- BiHf5N4 in C2/m: DFT (PBEsol) E_f -1.30 eV per atom
- CsVCl6 in F-43m: hybrid DFT (HSE06) E_f -1.36 eV per atom
- Sb2InSn in Cmmm, orthorhombic: RPA@r²SCAN (remark: doubtful: it includes the strain energy of another functional's geometry) E_f 0.00 eV per atom
- Fe12Co3Ni in Pm-3m, cubic: DFT (PBEsol) E_f 0.00 eV per atom